the RPA on the bulk modulus (on r2SCAN's orbitals) run on tetragonal Pt₇InSb₂ in I4/mmm, tetragonal finished: bulk modulus by the RPA = 189 GPa
the RPA on the bulk modulus (on r2SCAN's orbitals) run on tetragonal YPdAg₂ in I4/mmm, tetragonal finished: bulk modulus by the RPA = 105 GPa
the RPA on the bulk modulus (on r2SCAN's orbitals) run on pseudobrookite magnesium dititanate finished: bulk modulus by the RPA = 181 GPa; vs experiment: bulk modulus 158 GPa (karrooite (pseudobrookite type), disordered cations, K' fixed at 4, high-pressure X-ray diffraction)